Calculated properties

formula, system, theory, remark, "forward barrier E_a,fwd, referenced to the adsorbed reactant [eV]"
F–Si bond scission of SiF* to F* + Si* over Ru(0001), -, rev-vdW-DF2, this method missed its lab check, 1.72
the reaction Si2H6* → SiH3SiH2* + H* on Mo(110) precovered with 8.0 O per nm², 1.12 nm² cell, optB88-vdW//rev-vdW-DF2, "the same calculation in rev-vdW-DF2 missed its lab check on clean surfaces' barriers; the layer rearranges into a higher form than its reference, and a lower one may exist; an adsorbate has partly split; an adsorbed state may be short-lived; it may split as it lands", 0.06